We ran HSE06 on r2SCAN geometries on an In atom (bonded to 6 O; 2.98 Å from the defect) at interstitial H (charge -1; as a hydroxyl; nearest metals Ga at 2.5 Å, Zn at 2.5 Å, In at 3.0 Å, In at 3.0 Å and Ga at 3.0 Å) in amorphous InGaZnO_x (In/Ga/Zn molar ratio 1/3/6) (remark: such values missed their lab check, which had only other elements; a learned potential made the glass; it may ionize in a larger cell; metals trap two of the electrons, and in HSE06 such forms are almost never as stable as charge +1) and found that its C_Q (e²qQ/h) of ¹¹⁵In is 162 MHz.